Computed values

## non-crystalline Y2O3, reaction Y-O + HCl → Y-Cl + H-O of one molecule with one Y-O bond, at a typical 2.16 Å Y–O bond (attacked Y with CN = 5 to O, leaving O bound to 4 Y, angles 103°, 116° and 137° to the bond), final state
r²SCAN+rVV10 results
remark: a learned potential made the glass; other bonds change too; the molecule falls apart with no barrier; the attacked bond doesn't fully break
separation between the Y under attack and the departing O: 2.49 Å
interatomic distance from the attacked Y center to the Cl of the reacting molecule: 2.74 Å
distance between the Cl of the molecule and the transferred H: 2.04 Å
r(leaving O···transferred H): 0.97 Å